1. Al on N's site in a stack of monoclinic HfO₂(001) between TiN(111) electrodes, in the electrode's outer plane at interface 1, at a site bonded to 6 Ti, 6.3×10¹³ per cm²: PBEsol (remark: one site in one model; the defect moves or rebonds away from this site; not checked against measurements) formation energy at the electrode's Fermi level (against fcc Al and N2 molecules) 5.68 eV